Relaxed structures from a DFT study of these cases:
- an N dangling bond (backed by three Ga) with O in place of the N near the interface of Si3N4 on the polar faces of GaN
- an N dangling bond (backed by three Ga) near the interface of Si3N4 on the polar faces of GaN

They can include metastable forms and reference structures, such as a clean host or a free molecule. Learned potentials proposed many of the starting structures, and made any amorphous part.

A periodic cell (Ga75H20N145OSi50), relaxed in r2SCAN:
291
Lattice="11.4786 0 0 -0.4415 11.4701 0 -0.2932 -0.2245 23.9293" pbc="T T T"
H 7.283 10.291 0.02
N 10.174 1.213 0.445
N 0.03 6.653 0.545
N 9.186 4.405 0.688
N 1.678 0.425 0.844
N 6.997 1.965 0.796
N 3.837 2.713 0.841
N 0.76 3.572 0.84
N 6.137 4.986 0.765
N 2.151 8.863 0.837
N 4.304 11.091 0.783
N 3.057 5.78 0.864
N 8.32 7.377 0.923
N 5.265 8.083 0.893
O 10.559 9.641 0.932
N 7.443 10.399 1.009
Ga 8.742 2.497 1.254
Ga 10.145 7.854 1.348
Ga 9.254 10.968 1.314
Ga 6.54 0.269 1.441
Ga 0.406 1.684 1.365
Ga 5.695 3.172 1.407
Ga 10.95 4.883 1.422
Ga 4.754 6.264 1.414
Ga 1.785 7.032 1.369
Ga 0.851 10.188 1.422
Ga 3.371 0.9 1.456
Ga 2.584 4.089 1.466
Ga 7.854 5.573 1.455
Ga 3.914 9.339 1.493
Ga 7 8.616 1.562
N 0.36 1.744 3.341
N 8.8 2.507 3.27
N 10.97 4.836 3.341
N 10.11 7.846 3.315
N 9.223 10.943 3.3
N 6.537 0.196 3.395
N 3.476 0.951 3.406
N 5.658 3.262 3.367
N 2.573 4.005 3.408
N 7.878 5.555 3.376
N 4.817 6.319 3.384
N 1.696 7.092 3.354
N 3.912 9.365 3.412
N 0.827 10.129 3.385
N 7.005 8.615 3.464
Ga 1.687 0.458 4.001
Ga 10.095 1.24 3.995
Ga 7.015 1.996 3.958
Ga 3.905 2.737 4.028
Ga 0.805 3.513 4.001
Ga 9.212 4.271 3.982
Ga 6.106 5.032 4.018
Ga 3.027 5.809 3.986
Ga -0.049 6.604 4.021
Ga 8.355 7.338 4.019
Ga 2.129 8.861 4.033
Ga 10.533 9.649 3.972
Ga 7.461 10.431 4.008
Ga 5.232 8.085 4.059
Ga 4.348 11.159 4.055
N 7.009 1.988 5.929
N 9.217 4.277 5.933
N 3.024 5.807 5.949
N 10.531 9.649 5.936
N 1.69 0.461 5.969
N 10.096 1.226 5.959
N 3.905 2.745 5.978
N 0.811 3.513 5.956
N 6.117 5.035 5.96
N -0.063 6.584 5.966
N 8.345 7.346 5.959
N 5.229 8.097 5.992
N 2.134 8.876 5.978
N 7.456 10.416 5.959
N 4.346 11.161 5.998
Ga 6.562 0.21 6.6
Ga 3.45 0.968 6.626
Ga 0.381 1.735 6.629
Ga 8.764 2.495 6.587
Ga 5.676 3.246 6.592
Ga 2.579 4.025 6.602
Ga 10.981 4.79 6.594
Ga 7.886 5.555 6.565
Ga 4.787 6.301 6.601
Ga 1.715 7.086 6.599
Ga 10.105 7.881 6.603
Ga 7.006 8.627 6.578
Ga 3.898 9.373 6.616
Ga 0.81 10.153 6.623
Ga 9.219 10.913 6.611
N 8.76 2.498 8.539
N 5.669 3.239 8.544
N 10.994 4.792 8.545
N 7.882 5.567 8.502
N 4.79 6.29 8.548
N 1.719 7.089 8.54
N 6.998 8.629 8.521
N 6.549 0.196 8.562
N 3.448 0.969 8.58
N 0.39 1.73 8.601
N 2.579 4.02 8.56
N 10.111 7.906 8.553
N 3.894 9.359 8.554
N 0.818 10.15 8.595
N 9.216 10.911 8.572
Ga 9.206 4.302 9.131
Ga -0.053 6.602 9.142
Ga 8.336 7.356 9.123
Ga 5.236 8.084 9.143
Ga 10.087 1.229 9.198
Ga 6.994 1.98 9.191
Ga 3.899 2.752 9.22
Ga 0.835 3.516 9.245
Ga 6.13 5.018 9.159
Ga 3.015 5.801 9.202
Ga 2.135 8.861 9.226
Ga 7.445 10.399 9.19
Ga 4.32 11.143 9.179
Ga 1.709 0.444 9.287
Ga 10.547 9.681 9.287
N 8.346 7.378 11.037
N 10.064 1.243 11.138
N 9.199 4.341 11.054
N 6.143 4.985 11.11
N 3.006 5.802 11.147
N -0.058 6.636 11.06
N 5.247 8.047 11.079
N 4.278 11.094 11.115
N 6.994 1.961 11.158
N 3.897 2.758 11.174
N 0.829 3.528 11.242
N 2.147 8.833 11.182
N 7.431 10.395 11.158
N 1.719 0.429 11.269
N 10.555 9.744 11.32
Ga 6.477 0.156 11.718
Ga 8.775 2.565 11.7
Ga 10.961 4.868 11.656
Ga 7.872 5.624 11.718
Ga 4.798 6.252 11.708
Ga 10.093 7.898 11.735
Ga 6.999 8.587 11.705
Ga 5.669 3.218 11.779
Ga 1.676 7.051 11.819
Ga 3.933 9.283 11.754
Ga 3.491 0.965 11.866
Ga 0.352 1.712 11.856
Ga 2.604 4.053 11.928
Ga 9.127 11.001 11.871
Ga 0.93 10.104 12.014
H 3.765 1.119 13.448
H 0.208 1.519 13.393
N 6.102 -0.011 13.549
N 8.946 2.948 13.552
N 10.794 5.198 13.588
N 8.082 5.773 13.634
N 5.013 6.098 13.603
N 9.997 7.818 13.632
N 6.983 8.279 13.594
N 1.402 7.123 13.742
N 4.059 8.677 13.745
N 2.95 4.271 13.802
N 9.026 -0.012 13.934
N 5.579 3.131 13.867
H -0.015 4.532 14.006
N 1.567 9.811 13.961
H 6.551 3.38 14.09
Si 9.15 4.57 14.084
H 4.264 9.615 14.127
Si 8.401 7.417 14.151
Si 5.496 7.606 14.197
Si -0.218 6.834 14.268
Si 4.556 4.644 14.358
H 0.447 2.653 14.454
Si 2.384 8.331 14.483
H 9.324 10.961 14.483
Si 5.595 1.321 14.576
Si 6.959 11.166 14.62
Si 8.834 1.709 14.712
N 0.55 3.393 15.153
N 7.254 1.366 15.279
Si 2.173 3.899 15.269
Si 0.893 10.591 15.255
N 1.518 0.798 15.508
N 10.668 10.635 15.68
N 3.365 2.73 15.85
N 9.203 4.323 15.75
N 4.653 0.449 15.905
N 10.094 1.829 15.911
N 5.693 7.641 15.908
N 8.468 7.852 15.858
N 6.589 10.165 15.929
N -0.388 6.783 16.017
N 4.708 4.824 16.09
Si 10.613 3.453 16.175
N 2.804 8.034 16.172
Si -0.106 0.796 16.284
Si 3.017 1.168 16.282
H 9.045 5.112 16.363
N 1.951 5.248 16.4
Si 7.037 8.579 16.445
Si 9.804 7.577 16.9
Si 4.375 7.918 16.904
N 1.288 10.02 16.897
Si 5.27 10.856 16.92
Si 4.535 3.332 16.983
H 6.42 2.052 17.066
Si 3.446 5.385 17.205
Si 0.498 5.745 17.157
Si -0.365 10.188 17.301
N 4.248 9.569 17.533
N 11.072 4.2 17.616
Si 2.51 9.159 17.604
N 5.693 2.351 17.722
H 6.811 6.028 17.827
N 2.59 1.344 17.931
N 10.301 8.906 17.943
N -0.147 0.306 18.006
N 9.396 6.425 18.089
N 4.063 6.689 18.104
N 6.853 0.111 18.174
N 3.494 3.993 18.2
N 7.084 8.757 18.156
H 2.046 0.603 18.345
N 0.601 6.739 18.594
H 8.745 2.126 18.651
Si 7.923 5.977 18.789
Si 2.667 2.724 18.94
Si 7.369 10.35 18.884
N 9.643 2.193 19.125
Si 10.06 3.875 19.054
Si 5.914 1.265 19.153
N 8.352 4.412 19.333
N 2.108 8.841 19.337
Si 10.362 0.672 19.423
Si 10.56 6.504 19.378
N 8.976 10.661 19.507
Si 10.106 9.285 19.646
Si 6.5 8.114 19.724
Si 4.274 6.268 19.829
Si 1.602 7.261 19.945
N 4.974 -0.072 19.954
N 1.292 3.02 19.969
N 3.805 2.295 20.129
N 10.923 4.968 20.08
N 5.425 4.892 20.171
N 7.493 6.843 20.242
N 2.562 5.852 20.276
N 9.888 7.763 20.324
N 4.892 7.914 20.277
N 6.634 9.746 20.319
N 6.397 2.464 20.372
Si 7.113 4.029 20.437
N 2.14 0.313 20.512
Si 1.119 4.646 20.617
N -0.027 9.88 20.587
Si 1.715 10.057 20.583
Si 3.773 0.734 20.799
Si 4.893 3.359 20.76
Si 4.776 9.728 20.806
N 10.987 0.926 21.137
Si 1.126 1.59 21.058
H -0.395 10.669 21.132
Si 8.681 7.357 21.476
H 0.162 8.232 21.529
N 0.7 7.365 21.563
N 3.133 9.87 21.679
Si 7.251 10.075 21.921
N 8.364 0.266 22.153
N 7.363 4.293 22.176
N 0.766 4.827 22.328
N 8.154 8.707 22.33
N 4.517 3.632 22.42
N 9.544 6.015 22.366
N 5.523 10.141 22.408
H 7.564 0.811 22.496
N 4.073 0.933 22.477
Si 9.806 1.239 22.499
N 1.671 2.296 22.543
N 10.118 3.019 22.529
H 5.496 6.118 22.563
Si -0.168 6.241 22.648
Si 8.969 4.387 22.837
Si 5.788 4.721 22.943
Si 3.426 2.402 23.048
Si 0.376 3.348 23.046
Si 4.047 10.821 22.96
H 1.905 8.646 23.744
H 7.966 7.325 23.842
H 5.015 7.915 23.803

A periodic cell (Ga75H20N145OSi50, charge +2), relaxed in r2SCAN:
291
Lattice="11.4786 0 0 -0.4415 11.4701 0 -0.2932 -0.2245 23.9293" pbc="T T T"
H 7.288 10.275 0.017
N 10.175 1.21 0.439
N 0.029 6.653 0.54
N 9.185 4.403 0.684
N 6.997 1.963 0.788
N 3.838 2.713 0.837
N 0.758 3.571 0.838
N 6.136 4.984 0.759
N 2.153 8.864 0.829
N 4.303 11.091 0.779
N 1.678 0.433 0.88
N 3.053 5.778 0.902
N 8.318 7.374 0.92
N 5.265 8.083 0.887
O 10.56 9.64 0.919
N 7.444 10.395 1.005
Ga 8.739 2.496 1.258
Ga 9.252 10.964 1.317
Ga 6.545 0.265 1.442
Ga 0.388 1.694 1.375
Ga 5.7 3.172 1.411
Ga 10.945 4.882 1.426
Ga 4.772 6.269 1.416
Ga 1.768 7.045 1.379
Ga 10.139 7.856 1.35
Ga 0.845 10.174 1.421
Ga 3.39 0.903 1.466
Ga 2.576 4.067 1.474
Ga 7.855 5.572 1.456
Ga 3.916 9.339 1.494
Ga 7.001 8.615 1.566
N 0.361 1.743 3.34
N 8.8 2.505 3.265
N 10.97 4.835 3.339
N 10.111 7.846 3.311
N 9.225 10.942 3.295
N 6.538 0.196 3.391
N 3.476 0.95 3.406
N 5.659 3.26 3.364
N 2.573 4.007 3.407
N 7.878 5.553 3.373
N 4.814 6.316 3.376
N 1.697 7.091 3.35
N 3.913 9.364 3.408
N 0.829 10.131 3.377
N 7.005 8.613 3.463
Ga 1.687 0.457 4.008
Ga 10.092 1.237 3.997
Ga 7.017 1.994 3.962
Ga 3.908 2.737 4.032
Ga 0.803 3.514 4.005
Ga 9.211 4.269 3.983
Ga 6.108 5.03 4.018
Ga 3.028 5.809 3.994
Ga -0.052 6.603 4.022
Ga 8.356 7.336 4.02
Ga 2.132 8.863 4.033
Ga 10.532 9.648 3.972
Ga 7.462 10.428 4.008
Ga 5.233 8.086 4.059
Ga 4.352 11.157 4.056
N 7.011 1.988 5.928
N 9.218 4.275 5.931
N 3.025 5.806 5.95
N 10.534 9.649 5.932
N 1.692 0.46 5.969
N 10.098 1.226 5.955
N 3.905 2.744 5.977
N 0.814 3.511 5.955
N 6.117 5.034 5.957
N -0.061 6.583 5.964
N 8.348 7.345 5.956
N 5.229 8.095 5.989
N 2.134 8.875 5.974
N 7.458 10.415 5.956
N 4.346 11.161 5.996
Ga 6.565 0.209 6.598
Ga 3.452 0.966 6.625
Ga 0.382 1.733 6.629
Ga 8.767 2.494 6.586
Ga 5.679 3.245 6.591
Ga 2.58 4.024 6.604
Ga 10.981 4.79 6.592
Ga 7.888 5.554 6.563
Ga 4.788 6.3 6.602
Ga 1.715 7.085 6.599
Ga 10.107 7.88 6.6
Ga 7.008 8.625 6.574
Ga 3.9 9.371 6.613
Ga 0.811 10.152 6.623
Ga 9.221 10.912 6.608
N 8.763 2.497 8.538
N 5.67 3.237 8.544
N 10.996 4.79 8.544
N 7.883 5.566 8.5
N 4.792 6.288 8.549
N 1.722 7.087 8.54
N 10.113 7.905 8.55
N 7 8.627 8.518
N 6.551 0.194 8.559
N 3.45 0.969 8.58
N 0.393 1.729 8.601
N 2.581 4.019 8.562
N 3.896 9.357 8.552
N 0.822 10.151 8.595
N 9.22 10.911 8.568
Ga 9.208 4.3 9.125
Ga -0.052 6.601 9.136
Ga 8.338 7.355 9.116
Ga 5.24 8.083 9.136
Ga 10.09 1.228 9.194
Ga 6.998 1.978 9.183
Ga 3.902 2.751 9.213
Ga 0.835 3.514 9.24
Ga 6.133 5.018 9.152
Ga 3.018 5.8 9.197
Ga 2.138 8.86 9.218
Ga 7.449 10.396 9.18
Ga 4.323 11.142 9.171
Ga 1.711 0.445 9.284
Ga 10.549 9.68 9.278
N 8.348 7.377 11.035
N 10.07 1.244 11.137
N 9.201 4.339 11.052
N 6.146 4.985 11.108
N -0.057 6.634 11.059
N 5.25 8.045 11.077
N 7.436 10.391 11.15
N 4.281 11.092 11.11
N 6.997 1.957 11.156
N 3.901 2.757 11.179
N 0.832 3.529 11.245
N 3.011 5.799 11.153
N 2.148 8.83 11.18
N 1.726 0.431 11.277
N 10.558 9.742 11.316
Ga 10.961 4.867 11.647
Ga 6.484 0.149 11.701
Ga 8.778 2.562 11.694
Ga 7.877 5.623 11.704
Ga 4.806 6.251 11.695
Ga 10.094 7.898 11.723
Ga 7.003 8.588 11.696
Ga 3.935 9.281 11.739
Ga 5.678 3.218 11.762
Ga 1.676 7.05 11.806
Ga 3.502 0.961 11.857
Ga 0.352 1.712 11.856
Ga 2.607 4.048 11.905
Ga 9.132 10.999 11.857
Ga 0.928 10.103 11.995
H 0.207 1.534 13.397
N 6.108 -0.033 13.535
H 3.828 1.135 13.451
N 8.936 2.948 13.551
N 10.786 5.197 13.584
N 8.076 5.777 13.631
N 5.015 6.094 13.604
N 9.996 7.811 13.627
N 6.981 8.283 13.593
N 1.409 7.105 13.743
N 4.057 8.669 13.743
N 2.969 4.27 13.818
N 9.028 -0.014 13.929
N 5.585 3.128 13.871
H -0.025 4.528 13.996
N 1.558 9.792 13.958
H 6.562 3.363 14.086
Si 9.144 4.567 14.079
Si 8.397 7.42 14.148
H 4.262 9.61 14.117
Si 5.496 7.613 14.193
Si -0.222 6.825 14.264
Si 4.593 4.636 14.366
Si 5.592 1.305 14.539
H 0.446 2.666 14.451
Si 2.387 8.326 14.475
H 9.327 10.958 14.474
Si 6.964 11.156 14.607
Si 8.83 1.703 14.702
N 0.543 3.404 15.157
Si 0.884 10.581 15.248
N 7.246 1.355 15.264
Si 2.152 3.925 15.287
N 1.516 0.792 15.495
N 10.662 10.633 15.677
N 9.196 4.329 15.75
N 4.649 0.462 15.89
N 10.089 1.831 15.908
N 3.335 2.753 15.862
N 5.694 7.636 15.906
N 8.468 7.852 15.857
N 6.584 10.163 15.923
N -0.387 6.784 16.017
N 4.723 4.822 16.097
Si 10.6 3.455 16.177
N 2.808 8.029 16.171
Si -0.114 0.795 16.274
Si 3.013 1.164 16.261
H 9.034 5.122 16.357
N 1.955 5.264 16.412
Si 7.038 8.578 16.441
Si 9.803 7.578 16.898
Si 4.38 7.918 16.903
N 1.282 10.016 16.891
Si 5.273 10.866 16.905
Si 4.546 3.336 16.983
H 6.422 2.045 17.06
Si 3.457 5.393 17.21
Si 0.489 5.75 17.16
Si -0.369 10.19 17.297
N 4.238 9.577 17.513
N 11.071 4.203 17.617
Si 2.503 9.159 17.602
N 5.684 2.331 17.712
H 6.814 6.027 17.826
N 2.585 1.346 17.914
N 10.3 8.906 17.943
N -0.143 0.309 18.002
N 9.401 6.432 18.098
N 4.07 6.693 18.107
N 6.846 0.108 18.168
N 3.496 3.989 18.194
N 7.081 8.757 18.153
H 1.978 0.629 18.286
H 8.747 2.128 18.649
N 0.601 6.74 18.598
Si 7.927 5.974 18.787
Si 2.667 2.715 18.937
Si 7.368 10.351 18.879
N 9.645 2.195 19.123
Si 10.062 3.873 19.055
Si 5.905 1.255 19.154
N 8.36 4.414 19.337
N 2.11 8.84 19.332
Si 10.364 0.675 19.42
Si 10.565 6.507 19.385
N 8.974 10.665 19.5
Si 10.102 9.295 19.638
Si 6.505 8.121 19.72
Si 4.282 6.272 19.832
Si 1.607 7.261 19.941
N 4.975 -0.084 19.952
N 1.304 3.019 19.974
N 3.824 2.284 20.105
N 10.938 4.968 20.079
N 5.43 4.891 20.157
N 7.503 6.851 20.241
N 2.568 5.853 20.275
N 9.882 7.769 20.329
N 4.897 7.914 20.277
N 6.638 9.749 20.317
N 6.4 2.463 20.357
Si 7.123 4.022 20.437
N 2.14 0.312 20.497
Si 1.136 4.646 20.622
N -0.029 9.875 20.587
Si 1.715 10.057 20.577
Si 3.772 0.727 20.793
Si 4.895 3.359 20.752
Si 4.778 9.724 20.808
N 10.987 0.921 21.134
Si 1.124 1.582 21.057
H -0.401 10.656 21.144
N 0.684 7.359 21.546
Si 8.678 7.356 21.49
H 0.164 8.237 21.527
N 3.129 9.868 21.675
Si 7.249 10.084 21.921
N 8.36 0.272 22.149
N 7.362 4.289 22.171
N 0.774 4.825 22.331
N 8.15 8.711 22.332
N 4.512 3.63 22.409
N 9.545 6.01 22.359
N 5.521 10.141 22.404
H 7.564 0.812 22.509
N 4.072 0.931 22.469
Si 9.805 1.237 22.501
N 1.668 2.284 22.546
N 10.121 3.019 22.521
H 5.492 6.111 22.552
Si -0.171 6.237 22.653
Si 8.968 4.38 22.839
Si 5.788 4.717 22.941
Si 3.428 2.397 23.047
Si 0.372 3.342 23.046
Si 4.047 10.821 22.961
H 1.909 8.645 23.736
H 7.959 7.322 23.84
H 5.019 7.916 23.796

A periodic cell (Ga75H20N145OSi50, charge +1, net moment 1 μB), relaxed in r2SCAN:
291
Lattice="11.4786 0 0 -0.4415 11.4701 0 -0.2932 -0.2245 23.9293" pbc="T T T"
H 7.281 10.282 0.018
N 10.173 1.214 0.441
N 0.029 6.654 0.543
N 9.185 4.405 0.686
N 1.678 0.427 0.842
N 6.996 1.966 0.79
N 3.836 2.714 0.839
N 0.76 3.572 0.838
N 6.136 4.986 0.764
N 2.152 8.865 0.834
N 4.303 11.093 0.78
N 3.052 5.78 0.912
N 8.318 7.377 0.921
N 5.264 8.084 0.889
O 10.559 9.641 0.928
N 7.442 10.398 1.007
Ga 8.74 2.496 1.253
Ga 10.14 7.857 1.347
Ga 9.252 10.966 1.312
Ga 6.541 0.27 1.439
Ga 0.402 1.681 1.365
Ga 5.697 3.17 1.409
Ga 10.947 4.881 1.423
Ga 4.773 6.269 1.416
Ga 1.766 7.047 1.378
Ga 0.848 10.189 1.42
Ga 3.372 0.898 1.457
Ga 2.575 4.065 1.474
Ga 7.856 5.573 1.455
Ga 3.914 9.342 1.491
Ga 7.001 8.618 1.564
N 0.359 1.743 3.339
N 8.799 2.505 3.267
N 10.969 4.834 3.34
N 10.109 7.844 3.313
N 9.223 10.941 3.297
N 6.536 0.195 3.393
N 3.475 0.95 3.405
N 5.656 3.261 3.366
N 2.572 4.005 3.409
N 7.876 5.553 3.375
N 4.813 6.317 3.38
N 1.696 7.09 3.353
N 3.911 9.364 3.409
N 0.826 10.127 3.382
N 7.003 8.613 3.464
Ga 1.686 0.456 4
Ga 10.093 1.237 3.993
Ga 7.015 1.994 3.958
Ga 3.906 2.733 4.03
Ga 0.801 3.51 4.002
Ga 9.21 4.269 3.981
Ga 6.106 5.029 4.018
Ga 3.026 5.807 3.991
Ga -0.053 6.602 4.021
Ga 8.354 7.336 4.018
Ga 2.129 8.863 4.032
Ga 10.532 9.648 3.969
Ga 7.46 10.43 4.006
Ga 5.231 8.086 4.058
Ga 4.348 11.158 4.053
N 7.009 1.986 5.929
N 9.216 4.274 5.932
N 10.531 9.647 5.934
N 1.69 0.459 5.968
N 10.095 1.224 5.956
N 3.904 2.743 5.979
N 0.811 3.51 5.956
N 6.116 5.033 5.959
N 3.024 5.804 5.951
N -0.063 6.582 5.965
N 8.345 7.343 5.958
N 5.228 8.093 5.991
N 2.133 8.872 5.976
N 7.456 10.414 5.957
N 4.345 11.158 5.997
Ga 6.562 0.207 6.597
Ga 3.449 0.964 6.623
Ga 0.38 1.731 6.627
Ga 8.765 2.492 6.584
Ga 5.676 3.243 6.591
Ga 2.578 4.021 6.603
Ga 10.98 4.788 6.591
Ga 7.886 5.553 6.563
Ga 4.786 6.298 6.602
Ga 1.714 7.083 6.599
Ga 10.105 7.879 6.6
Ga 7.006 8.624 6.575
Ga 3.898 9.37 6.614
Ga 0.809 10.15 6.62
Ga 9.219 10.91 6.607
N 8.761 2.495 8.538
N 5.668 3.235 8.545
N 10.993 4.788 8.545
N 7.881 5.563 8.501
N 1.72 7.084 8.541
N 6.998 8.624 8.519
N 6.549 0.192 8.56
N 3.448 0.965 8.58
N 0.391 1.726 8.6
N 2.579 4.016 8.563
N 4.789 6.286 8.55
N 10.111 7.902 8.55
N 3.894 9.354 8.553
N 0.819 10.147 8.593
N 9.217 10.908 8.569
Ga 9.205 4.298 9.126
Ga -0.054 6.599 9.138
Ga 8.336 7.352 9.118
Ga 5.237 8.081 9.139
Ga 10.087 1.225 9.194
Ga 6.996 1.976 9.184
Ga 3.9 2.746 9.213
Ga 0.832 3.512 9.24
Ga 6.131 5.015 9.155
Ga 3.015 5.796 9.2
Ga 2.135 8.857 9.22
Ga 7.446 10.395 9.183
Ga 4.321 11.139 9.174
Ga 1.708 0.44 9.283
Ga 10.547 9.677 9.28
N 8.346 7.374 11.035
N 10.066 1.24 11.137
N 9.198 4.337 11.052
N 6.143 4.982 11.112
N -0.059 6.632 11.06
N 5.246 8.042 11.078
N 4.279 11.089 11.112
N 6.995 1.956 11.156
N 3.899 2.751 11.178
N 0.83 3.525 11.245
N 3.007 5.794 11.157
N 2.147 8.827 11.181
N 7.433 10.389 11.153
N 1.719 0.425 11.27
N 10.556 9.738 11.315
Ga 6.481 0.148 11.708
Ga 8.776 2.561 11.696
Ga 10.958 4.866 11.651
Ga 7.875 5.621 11.712
Ga 4.802 6.249 11.701
Ga 10.091 7.895 11.729
Ga 7.001 8.585 11.699
Ga 3.933 9.278 11.746
Ga 5.675 3.214 11.764
Ga 1.673 7.049 11.813
Ga 3.493 0.953 11.863
Ga 0.351 1.707 11.855
Ga 2.607 4.04 11.902
Ga 9.13 10.995 11.862
Ga 0.926 10.099 12.003
H 3.773 1.116 13.445
H 0.209 1.533 13.396
N 6.114 -0.02 13.542
N 8.94 2.946 13.551
N 10.784 5.197 13.585
N 8.072 5.772 13.634
N 5.003 6.096 13.607
N 9.997 7.814 13.629
N 6.981 8.278 13.591
N 1.41 7.099 13.746
N 4.056 8.671 13.744
N 2.975 4.252 13.824
N 9.036 -0.017 13.93
N 5.588 3.125 13.88
H -0.028 4.529 14
N 1.558 9.791 13.959
H 6.567 3.365 14.084
Si 9.142 4.568 14.083
Si 8.399 7.416 14.15
H 4.26 9.611 14.123
Si 5.494 7.613 14.197
Si -0.224 6.828 14.267
Si 4.601 4.639 14.376
H 0.451 2.668 14.453
Si 2.385 8.323 14.485
H 9.336 10.956 14.477
Si 5.622 1.31 14.564
Si 6.972 11.155 14.612
Si 8.842 1.702 14.705
N 0.544 3.409 15.155
N 7.265 1.356 15.276
Si 2.147 3.934 15.301
Si 0.892 10.585 15.25
N 1.525 0.797 15.494
N 10.67 10.639 15.678
N 9.194 4.325 15.752
N 4.658 0.473 15.892
N 10.1 1.833 15.906
N 3.335 2.767 15.867
N 5.693 7.64 15.907
N 8.468 7.853 15.856
N 6.588 10.164 15.925
N -0.389 6.786 16.017
N 4.727 4.829 16.1
Si 10.602 3.459 16.18
N 2.806 8.032 16.174
Si -0.104 0.798 16.279
Si 3.022 1.169 16.26
H 9.033 5.117 16.36
N 1.954 5.272 16.411
Si 7.039 8.579 16.446
Si 9.803 7.581 16.901
Si 4.379 7.929 16.904
N 1.289 10.023 16.893
Si 5.277 10.865 16.916
Si 4.557 3.346 16.996
H 6.431 2.056 17.066
Si 3.454 5.401 17.212
Si 0.49 5.758 17.165
Si -0.363 10.192 17.301
N 4.245 9.582 17.52
N 11.075 4.208 17.616
Si 2.51 9.165 17.604
N 5.7 2.351 17.719
H 6.816 6.029 17.826
N 2.596 1.356 17.912
N 10.303 8.91 17.941
N -0.136 0.314 18.002
N 9.399 6.43 18.092
N 4.073 6.699 18.107
N 6.855 0.116 18.17
N 3.495 3.994 18.191
N 7.084 8.76 18.156
H 1.996 0.633 18.287
N 0.6 6.747 18.598
H 8.745 2.132 18.656
Si 7.926 5.981 18.791
Si 2.669 2.723 18.941
Si 7.372 10.354 18.882
N 9.649 2.198 19.117
Si 10.063 3.88 19.057
Si 5.917 1.264 19.159
N 8.357 4.416 19.336
N 2.112 8.846 19.334
Si 10.366 0.677 19.421
Si 10.561 6.511 19.385
N 8.979 10.667 19.499
Si 10.107 9.291 19.646
Si 6.505 8.119 19.726
Si 4.281 6.278 19.836
Si 1.604 7.268 19.946
N 4.978 -0.07 19.951
N 1.299 3.025 19.966
N 3.818 2.295 20.115
N 10.931 4.973 20.081
N 5.425 4.894 20.163
N 7.494 6.845 20.243
N 2.566 5.856 20.271
N 9.888 7.77 20.327
N 4.895 7.92 20.28
N 6.638 9.752 20.317
N 6.402 2.467 20.37
Si 7.119 4.03 20.438
N 2.143 0.321 20.496
Si 1.127 4.652 20.619
N -0.024 9.884 20.584
Si 1.717 10.065 20.576
Si 3.775 0.734 20.795
Si 4.897 3.362 20.76
Si 4.78 9.733 20.807
N 10.99 0.93 21.134
Si 1.128 1.591 21.056
H -0.392 10.67 21.134
Si 8.681 7.363 21.479
H 0.168 8.237 21.53
N 0.703 7.368 21.561
N 3.133 9.879 21.673
Si 7.252 10.082 21.922
N 8.365 0.273 22.148
N 7.364 4.296 22.175
N 0.776 4.832 22.332
N 8.153 8.712 22.332
N 4.513 3.637 22.417
N 9.546 6.017 22.363
N 5.523 10.146 22.406
H 7.564 0.817 22.492
N 4.075 0.938 22.471
Si 9.807 1.241 22.499
N 1.672 2.298 22.539
N 10.121 3.023 22.525
H 5.493 6.117 22.561
Si -0.168 6.245 22.648
Si 8.971 4.389 22.838
Si 5.79 4.721 22.943
Si 3.425 2.402 23.047
Si 0.375 3.348 23.044
Si 4.047 10.826 22.959
H 1.904 8.648 23.74
H 7.962 7.326 23.84
H 5.018 7.919 23.799
